Computed values

With PBEsol on HSE06 geometries, we obtain for N on O's site next to interstitial Cu in alpha-Al2O3 (R-3c) (charge +1, spin 1/2, about C1 symmetry, nucleus: Cu with 1 N at 1.90 Å, 5 O at 1.96 to 2.05 Å and 2 Al at 2.22 to 2.25 Å, part of the defect and with the most spin) (remark: transition-metal guests' couplings missed their lab check; much of the isotropic part may be the PAW potential's error; the orbital term is left out, and may be large) an isotropic hyperfine coupling constant a_iso for ⁶³Cu of 41.5 MHz.
Calculations on Cu on Y's site in cubic Y2O3 (Ia-3) (charge +1, spin 1/2, on the Y site with 6 O at a mean 2.28 Å, about C1 symmetry, nucleus: Cu with 4 O at 1.86 to 1.91 Å, part of the defect, 3.23 Å from the atom with the most spin) with hybrid DFT (HSE06) (remark: transition-metal guests' couplings missed their lab check) yield an isotropic hyperfine coupling constant a_iso for ⁶³Cu of -3.88 MHz and a dipolar ⁶³Cu hyperfine coupling A_dip (A∥ = A_iso + 2A_dip) of 3.25 MHz.